Formula & Symmetry & Case & Functional & Remark & Result & lab value \\
\hline
MgWO4 & I41/a & - & DFT (r2SCAN) & - & formation energy per atom -2.54 eV atom⁻¹ & MgWO4 (P2/c): formation enthalpy -345.2 kcal/mol (298 K) \\
monoclinic MgCdH$_2$O$_2$F$_2$ & Pm & - & mTASK & - & effective mass of electrons 0.54 mₑ & - \\
tetragonal Ag$_2$CdGeS$_4$ & I-4 & biaxially strained by +1.5% in the (001) plane & MACE-MPA-0 (machine-learned potential) & - & elastic strain energy 1.298 meV/atom; average in-plane stress (σ$_{xx}$ + σ$_{yy}$)/2 (tensile > 0) 0.581 GPa & - \\
triclinic Hf$_2$Te$_2$SeS$_7$ & P1 & - & r²SCAN+D3(BJ) & doubtful & effective mass of electrons 0.38 mₑ & - \\
trigonal TiMoGeC$_3$ & P3m1 & same cell size and shape as TiMoSiC$_3$ & PET-OMat-S (machine-learned potential) & without LO-TO splitting & highest-frequency Γ mode without LO–TO splitting 751 1/cm & - \\
tetragonal K$_2$Ba$_2$BiSb & P-4m2 & (1,1) superlattice & DFT (PBEsol) & doubtful & directional harmonic mean hole mass ⟨1/m$_h$*⟩⁻¹ 1.092 mₑ & - \\
rhombohedral HgGa$_4$Sb$_4$Te & R3m & uniaxial [11-20] strain of -2% & rVV10 & - & calculated band gap E$_g$ 0.00 eV & - \\
hexagonal Cs$_2$AgAuTe$_2$ & P-6m2 & - & DFT (LDA) & - & elastic tensor component C$_{44}$ 13.78 GPa; Poisson's ratio (Hill) 0.296; isotropic aggregate V$_P$ 2.879 km/s; speed of sound (shear waves, polycrystal) 1.550 km/s; θ$_D$^el 158.7 K & - \\
vacancy-ordered double perovskite rubidium hexachlorotitanate(IV) & - & - & DFT (PBEsol) & - & formation energy per atom -1.90 eV atom⁻¹ & formation enthalpy -1767 kJ/mol \\
orthorhombic PbZnS$_2$ & Pmn2$_1$ & - & AK13 & - & effective mass of electrons 0.47 mₑ & - \\
Cs2SrCdCl6 & Fm-3m & - & PBEsol+D3(BJ) & - & cell volume per atom 30.4 Å3/atom & - \\
tetragonal Zr$_2$CP & P4/mmm & - & PET-OMAD-S (machine-learned potential) & - & enthalpy of mixing ΔH$_{mix}$ from the Fm-3m end members ZrC and ZrP 213.8 meV/atom & - \\